At the r²SCANh level, MgGa2PbN4 (I-42m) shows a calculated VBM–CBM gap of 1.49 eV.

At the HISS level, SeTeZn2 (P3m1) (at p = 0.5 GPa) shows a calculated VBM–CBM gap of 1.87 eV. Experimentally, ZnSe0.5Te0.5 (alloy, F-43m) at ambient pressure has a band gap of 2.12 eV.